First-principles data

HI adsorbed on C2H5-precovered Ru(0001) with 5.9 C2H5 per nm², 1.02 nm² surface supercell
functional: RPBE//rev-vdW-DF2
remark: the same calculation in rev-vdW-DF2 missed its lab check on clean surfaces
adsorption energy (negative values indicate binding): 0.09 eV

EtSH adsorbed on bare rutile GeO2(110), molecularly adsorbed at 0.93 per nm²
functional: ωB97M-V//r²SCAN+rVV10
remark: not checked against measurements; depends on the slab's thickness
E_ads (negative for stable adsorption): -1.58 eV

Si3H8 on the CH3O-modified NbSi2(10-12) slab (silicon termination, initial CH3O surface density 7.8 per nm²), 1.53 nm² surface supercell
functional: r²SCAN+rVV10//rev-vdW-DF2
remark: the same calculation in rev-vdW-DF2 missed its lab check on clean surfaces; the surface itself rearranges; an adsorbed state may be short-lived; it may split as it lands
adsorption energy (negative values indicate binding): -0.36 eV

CH2F2 precursor or reactant on an unpassivated monoclinic HfO2(-111) surface, molecularly adsorbed at 0.76 per nm²
functional: HSE06-D3//r²SCAN+rVV10
remark: not checked against measurements
E_ads (negative for stable adsorption): -0.70 eV